[HSE06 on r2SCAN geometries] melt-quenched amorphous InGaZnO4 (quench rate 3 K/ps), O atom (bonded to 1 In, 1 Ga and 1 Zn; 3.18 Å from the defect) at an O vacancy holding one H (charge +1; as H on metal; the missing O was bonded to 3 In and 1 Zn; nearest metals In at 2.1 Å, In at 2.1 Å, In at 2.5 Å, Zn at 2.7 Å and Ga at 3.1 Å) (remark: such values missed their lab check; a learned potential made the glass): oxygen-17 quadrupolar coupling C_Q = 4.64 MHz